Simulation summary

VTa2B2 [P4/mbm] was studied in PET-OMAD-S (machine-learned potential), where its atomic volume equals 11.4 Å³/atom.
ordered Sc0.25In0.25Al0.5N [P2/m, no. 10] (biaxially strained by +2% in the (001) plane) was studied in HSE06+BSE, where its n at 589 nm including e–h interaction equals 2.701.
GaIn2P3 [I-4m2, no. 119] (biaxially strained by -0.75% in the (001) plane) was studied in PET-OMAD-S (machine-learned potential), where its atomic volume equals 23.4 Å³/atom.
Ta4GaZnC2 [P-6m2] was studied in hybrid DFT (HSE06), where its calculated band gap equals 0.00 eV.